Computed values

Calculations on substitutional S paired with the C interstitial (S_Si–C_i) in diamond cubic silicon (charge +1, Cs symmetry) with HSE06 at r2SCAN's lattice yield a C-S bond distance at the defect in the 64-site cell with one k-point of 1.733 Å.
Calculations on Al replacing Hf paired with a missing O atom (Al_Hf–v_O) in baddeleyite-type hafnia (on the O site with 3 Hf neighbours at a mean 2.08 Å, net spin 1 μB at charge 0 and 0 μB at charge -1, in a metastable form at charge -1) with r2SCAN (remark: such values missed their lab check) yield a relaxation energy in charge state 0, from the equilibrium geometry of charge state -1 of 1.01 eV, a S (q = 0, from the q = -1 geometry) of 32, an effective mode energy in charge state 0, one-dimensional 0/-1 configuration coordinate of 26 meV, a relaxation energy in charge state -1, from the equilibrium geometry of charge state 0 of 0.84 eV, a S (q = -1, from the q = 0 geometry) of 27 and an effective mode energy in charge state -1, one-dimensional 0/-1 configuration coordinate of 23 meV.
Calculations on the H interstitial near the amorphous Al2O3/bixbyite In2O3(001) interface (2.6 Å into the bixbyite In2O3 from interface 2, bonded to 1 O at charge +1, bonded to 1 Al + 1 In at charge -1) with TASK (remark: one site in one model; one charge is only metastable; the same calculation in HSE06 missed its lab check) yield a thermodynamic charge transition level ε(+1/0) above the valence-band maximum of bixbyite In2O3 of 4.95 eV.
With r2SCAN+rVV10//rev-vdW-DF2, we obtain for the reaction Ti(CH3)2Cp2* → Ti(cyclo[CCHCHCHCH])(CH3)2(Cp)* + H* on Si-terminated C54-TiSi2(111) precovered with 8.8 Si per nm² (1.82 nm² cell) (remark: the same calculation in rev-vdW-DF2 missed its lab check on clean surfaces' barriers; a pose with a barely broken bond is lower; an adsorbed state may be short-lived; the search may have missed a lower arrangement of the layer) an activation energy (E_a) relative to the adsorbed reactant state of 0.84 eV.
Calculations on the IrCl(CO)3/AlH3(N(CH3)3) thermal ALD process for Ir on Ir(111) (doses: 10 Pa for 2 s then 100 Pa for 10 s, with 5 s purges) with a mean-field microkinetic model on RPBE//rev-vdW-DF2 (worse than guessing on published processes) (remark: this model missed its lab check; the model has no sink for the precursor's carbon, so any that stays limits growth; unlimited, CVD-like growth from an endless supply of gas, off the film's composition, with solid C favoured; the co-reactant alone keeps depositing its own metal; not yet steady) yield a net number of Ir atoms deposited per unit area per cycle at 400 °C of 260 atoms/nm².
Calculations on HCl-mediated Ti–O bond scission in the TiO2 model cluster Ti(OH)2F-OTi(OH)3 in water (3 further explicit waters, etchant at 1 mol/L, its parts already together, a second alternative to the lowest path found, a path on which the metal first binds the new group) with LC-ωPBE-D3(BJ)/SMD//B3LYP-D4 (remark: this method missed its lab check; the metal has fewer neighbors than in many solids, so may react far more easily than its film; the metal may hold too few waters; ωB97M-V's barriers on metals are below measured ones; forms with a further bridge, which can be much lower, were left out) yield a largest free energy barrier at 25 °C measured from the reactants or any preceding minimum of 36.7 kJ/mol.
With r2SCAN, we obtain for an excess V atom in non-crystalline Si3N4 (charge +2, mean over cells' lowest sites) (remark: this method missed its lab check; a learned potential made the glass; the guest binds to a flaw of the glass in some cells) a nearest-neighbor distance of V of 2.03 Å.
Calculations on the reaction Mo(cyclo[CCHCHCHCHCH])* → Mo* + cyclo[CCHCHCHCHCH]* on Si-terminated Mo5Si3(110) with RPBE//rev-vdW-DF2 (remark: this method puts whole depositions too far uphill) yield a ΔE_r (each adsorbed species calculated separately) of 1.08 eV.
With PBEsol ΔSCF on r2SCAN+rVV10 geometries, we obtain for a Mo atom (bonded to 6 C) of intact adsorbed Mo(CO)6 on bare (101) surface of anatase TiO2 (coverage 0.86 per nm²) (remark: its lab check passed, but had no case like this; its calibration, in a metal, may not carry over; less sure for a transition metal in a compound) a binding energy E_b of the molybdenum 3d5/2 level with respect to the vacuum level of the surface without adsorbates (calibrated to one measured line) of 234.47 eV.
Calculations on Ir replacing Ga (Ir_Ga) in monoclinic gallium(III) oxide (charge +2, spin 1, on the Ga site with 6 O at a mean 2.00 Å, about Cs symmetry, nucleus: Ga with 4 O at 1.81 to 1.94 Å, 3.39 Å from the atom with the most spin) with HSE06 (remark: the isotropic part lacks core polarization) yield a ⁶⁹Ga principal hyperfine coupling constant (smallest in magnitude) of 3.79 MHz, a ⁶⁹Ga A-tensor eigenvalue of intermediate magnitude of 3.83 MHz and a largest-magnitude principal value of the ⁶⁹Ga hyperfine tensor of 9.60 MHz.
With HSE06, we obtain for the Ge interstitial (Ge_i) in rhombohedral perovskite LAO (in the lowest form on its migration path) (remark: rough, as the host's stress is far from linear; a rival form or path lies close; not checked against measurements) a relaxation volume at charge +4, Fermi level at the top of the valence band of 21.8 Å3 and a defect relaxation volume in charge state +4 at E_F = E_CBM of 16.0 Å3.
With HSE06 ΔSCF on r2SCAN+rVV10 geometries, we obtain for a surface Ge atom (bonded to 3 Ge, and to Ta of the adsorbate; 0.4 Å below the adsorbate-free surface's top heavy atom) beside intact adsorbed TaCl5 on clean (100) surface of germanium with p(2×2) ordering of buckled dimers (coverage 0.78 per nm²) (remark: its lab check passed, but had no case like this; a 3p hole stands in for the 3d one) a binding energy E_b of the germanium 3d5/2 level with respect to the vacuum level of the surface without adsorbates (calibrated to one measured line) of 33.60 eV and a ΔE_B(Ge 3d5/2) relative to the substrate line of -0.22 eV.